Calculated properties

| Crystal | Space group | Theory | Electron effective mass m* [m_e] |
|---|---|---|---|
| rhombohedral ordered In<sub>0.5</sub>Ga<sub>0.5</sub>AlS<sub>3</sub> | R3 | PBE | 0.14 |
| MgCd$_3$Zn$_4$O$_8$ | No. 166 | mBJ | 0.29 |